With r2SCAN+rVV10, we obtain for Ag<sub>2</sub>Br<sub>8</sub>CsRu in P-1 a Br 4p electron count per atom (filled states) of 5.3 and a barycentre of the filled part of the Br 4p band referenced to the Fermi energy of -2.36 eV.